DFT results

r²SCAN predicts that Ag1 Au5 Mg6 (space group Cmmm) has an interband imaginary permittivity ε″ at 0.5 eV of 45, an interband imaginary permittivity ε″ at 0.75 eV of 25, an interband imaginary permittivity ε″ at 1 eV of 21, an interband imaginary permittivity ε″ at 1.25 eV of 25, an interband imaginary permittivity ε″ at 1.5 eV of 31 and an interband imaginary permittivity ε″ at 2 eV of 13.

r²SCAN gives Ba3Nb2O5S2 (space group I4/mmm) an interband imaginary permittivity ε″ at 3 eV of 1.4 and an interband imaginary permittivity ε″ at 5 eV of 3.2.

r²SCAN gives Ca2 Ge4 Ir1 Zn3 (space group P-4m2) an interband imaginary permittivity ε″ at 0.5 eV of 63, an interband imaginary permittivity ε″ at 0.75 eV of 38, an interband imaginary permittivity ε″ at 1 eV of 36, an interband imaginary permittivity ε″ at 1.25 eV of 29, an interband imaginary permittivity ε″ at 1.5 eV of 17 and an interband imaginary permittivity ε″ at 2 eV of 11.

r²SCAN predicts that Mg1 P1 Pt2 (space group Pnma) has an interband imaginary permittivity ε″ at 3 eV of 14 and an interband imaginary permittivity ε″ at 5 eV of 8.3.

r²SCAN predicts that Pd1 Pt4 Rh3 (space group I4/mmm) has an interband imaginary permittivity ε″ at 0.5 eV of 194, an interband imaginary permittivity ε″ at 0.75 eV of 88, an interband imaginary permittivity ε″ at 1 eV of 59, an interband imaginary permittivity ε″ at 1.25 eV of 44, an interband imaginary permittivity ε″ at 1.5 eV of 36 and an interband imaginary permittivity ε″ at 2 eV of 25.

r²SCAN predicts that B2 V2 Zr1 (space group I4/mmm) has an interband imaginary permittivity ε″ at 0.5 eV of 49, an interband imaginary permittivity ε″ at 0.75 eV of 33, an interband imaginary permittivity ε″ at 1 eV of 26, an interband imaginary permittivity ε″ at 1.25 eV of 27, an interband imaginary permittivity ε″ at 1.5 eV of 20 and an interband imaginary permittivity ε″ at 2 eV of 21.

r²SCAN predicts that As2 Pd1 Sc6 Se3 (space group C2/m) has an interband imaginary permittivity ε″ at 3 eV of 7.8 and an interband imaginary permittivity ε″ at 5 eV of 9.5.

r²SCAN+rVV10 predicts that As1 La2 Ni1 (space group Cmcm) has an interband imaginary permittivity ε″ at 3 eV of 10 and an interband imaginary permittivity ε″ at 5 eV of 6.1.

r²SCAN predicts that Co1 Th1 (space group Cmcm) has an interband imaginary permittivity ε″ at 0.5 eV of 35, an interband imaginary permittivity ε″ at 0.75 eV of 49, an interband imaginary permittivity ε″ at 1 eV of 42, an interband imaginary permittivity ε″ at 1.25 eV of 36, an interband imaginary permittivity ε″ at 1.5 eV of 36 and an interband imaginary permittivity ε″ at 2 eV of 31.

r²SCAN+rVV10 gives As3 Ba6 O2 (space group I4/mmm) an interband imaginary permittivity ε″ at 3 eV of 4.6 and an interband imaginary permittivity ε″ at 5 eV of 5.4.

r²SCAN gives Si2 Te2 Zr5 (space group Cmce) an interband imaginary permittivity ε″ at 3 eV of 12 and an interband imaginary permittivity ε″ at 5 eV of 9.9.

r²SCAN gives Cu9 In2 Y1 (space group R-3m) an interband imaginary permittivity ε″ at 3 eV of 9.5 and an interband imaginary permittivity ε″ at 5 eV of 6.8.

r²SCAN gives Ag3 La1 Mg9 (space group C2/m) an interband imaginary permittivity ε″ at 0.5 eV of 130, an interband imaginary permittivity ε″ at 0.75 eV of 68, an interband imaginary permittivity ε″ at 1 eV of 44, an interband imaginary permittivity ε″ at 1.25 eV of 30, an interband imaginary permittivity ε″ at 1.5 eV of 25 and an interband imaginary permittivity ε″ at 2 eV of 17.

r²SCAN predicts that Ca2 Cu1 Ga1 (space group P21/m) has an interband imaginary permittivity ε″ at 3 eV of 4.9 and an interband imaginary permittivity ε″ at 5 eV of 4.0.

r²SCAN gives Mo4 Ta5 Zn1 (space group P4/mmm) an interband imaginary permittivity ε″ at 0.5 eV of 100, an interband imaginary permittivity ε″ at 0.75 eV of 61, an interband imaginary permittivity ε″ at 1 eV of 41, an interband imaginary permittivity ε″ at 1.25 eV of 34, an interband imaginary permittivity ε″ at 1.5 eV of 28 and an interband imaginary permittivity ε″ at 2 eV of 25.

r²SCAN predicts that MgPt7Ge2 (space group I4/mmm) has an interband imaginary permittivity ε″ at 0.5 eV of 100, an interband imaginary permittivity ε″ at 0.75 eV of 50, an interband imaginary permittivity ε″ at 1 eV of 36, an interband imaginary permittivity ε″ at 1.25 eV of 48, an interband imaginary permittivity ε″ at 1.5 eV of 35 and an interband imaginary permittivity ε″ at 2 eV of 25.